First-principles data

Al₄AuNiSr₂ (Amm2, #38) (-3% equibiaxial strain in (001)) was studied in PBEsol+DMFT, where its largest screened d-shell local moment in the paramagnetic phase equals 0.029 Bohr magnetons, its largest instantaneous d-shell magnetic moment equals 0.935 Bohr magnetons and its QP mass enhancement equals 1.026.
Ti2TaSiGe5 (C2) was studied in PBEsol+DMFT, where its largest screened d-shell local moment in the paramagnetic phase equals 0.100 Bohr magnetons, its largest instantaneous d-shell magnetic moment equals 1.631 Bohr magnetons and its QP mass enhancement equals 1.081.
MoIr2Co (Ama2) (+2% uniaxial strain along [100]) was studied in PBEsol+DMFT, where its largest screened d-shell local moment in the paramagnetic phase equals 0.401 Bohr magnetons, its largest instantaneous d-shell magnetic moment equals 1.769 Bohr magnetons and its QP mass enhancement equals 1.398.
CaMnP₂W (I-4m2, #119) (under uniaxial strain of +2% in the [100] direction) was studied in PBEsol+DMFT, where its largest screened d-shell local moment in the paramagnetic phase equals 2.220 Bohr magnetons and its largest instantaneous d-shell magnetic moment equals 2.709 Bohr magnetons.
CRu (Immm, #71) was studied in PBEsol+DMFT, where its largest screened d-shell local moment in the paramagnetic phase equals 0.104 Bohr magnetons, its largest instantaneous d-shell magnetic moment equals 1.551 Bohr magnetons and its QP mass enhancement equals 1.158.
Within PBEsol+DMFT, CsRb2RhO4 (I-4m2) (-3% uniaxial strain along [001], other dimensions held) is found to have a largest screened d-shell local moment in the paramagnetic phase of 0.762 Bohr magnetons, a largest instantaneous d-shell magnetic moment of 1.558 Bohr magnetons and a QP mass enhancement of 1.540.
Within PBEsol+DMFT, ordered TiIn₀.₅Al₀.₅ (P4/mmm, #123) is found to have a largest screened d-shell local moment in the paramagnetic phase of 0.308 Bohr magnetons, a largest instantaneous d-shell magnetic moment of 1.667 Bohr magnetons and a QP mass enhancement of 1.331.
C₃Hf₂Ru₂ (C2/m, #12) (under uniaxial strain of +2.25% in the [001] direction) was studied in PBEsol+DMFT, where its largest screened d-shell local moment in the paramagnetic phase equals 0.109 Bohr magnetons, its largest instantaneous d-shell magnetic moment equals 1.554 Bohr magnetons and its QP mass enhancement equals 1.087.
Co₅P₂Y₂ (P4/mmm, #123) was studied in PBEsol+DMFT, where its largest screened d-shell local moment in the paramagnetic phase equals 0.482 Bohr magnetons, its largest instantaneous d-shell magnetic moment equals 1.468 Bohr magnetons and its QP mass enhancement equals 1.598.
GeNiZr (P4/nmm, #129) was studied in PBEsol+DMFT, where its largest screened d-shell local moment in the paramagnetic phase equals 0.116 Bohr magnetons, its largest instantaneous d-shell magnetic moment equals 1.005 Bohr magnetons and its QP mass enhancement equals 1.301.
Within PBEsol+DMFT, BFe₅Ge₂ (I4/mcm, #140) is found to have a largest screened d-shell local moment in the paramagnetic phase of 1.357 Bohr magnetons, a largest instantaneous d-shell magnetic moment of 2.107 Bohr magnetons and a QP mass enhancement of 2.735.
Within PBEsol+DMFT, Al₂CoIr (P4/mmm, #123) (+3% equibiaxial strain in (001)) is found to have a largest screened d-shell local moment in the paramagnetic phase of 0.273 Bohr magnetons, a largest instantaneous d-shell magnetic moment of 1.366 Bohr magnetons and a QP mass enhancement of 1.519.
Within PBEsol+DMFT, CrMoN₄V₂ (P-6m2, #187) is found to have a largest screened d-shell local moment in the paramagnetic phase of 0.305 Bohr magnetons, a largest instantaneous d-shell magnetic moment of 1.923 Bohr magnetons and a QP mass enhancement of 1.353.
As₄CaLaNi₄ (P4/mmm, #123) was studied in PBEsol+DMFT, where its largest screened d-shell local moment in the paramagnetic phase equals 0.056 Bohr magnetons, its largest instantaneous d-shell magnetic moment equals 0.967 Bohr magnetons and its QP mass enhancement equals 1.230.
Within PBEsol+DMFT, NbO₇ScTi₂ (Cmcm, #63) (in the unit cell of Lu₂ScNbO₇) is found to have a largest screened d-shell local moment in the paramagnetic phase of 0.956 Bohr magnetons and a largest instantaneous d-shell magnetic moment of 1.336 Bohr magnetons.
B₄CoCr₄Ni (Pmmm, #47) (ε_biax = +2% in the (100) plane, all other strains zero) was studied in PBEsol+DMFT, where its largest screened d-shell local moment in the paramagnetic phase equals 0.263 Bohr magnetons, its largest instantaneous d-shell magnetic moment equals 1.971 Bohr magnetons and its QP mass enhancement equals 1.341.